[r2SCAN meta-GGA] merwinite (Ca3MgSi2O8): heat of formation = -3.25 eV atom⁻¹ [measured: formation enthalpy = -4567.7 kJ/mol (merwinite, 298 K)]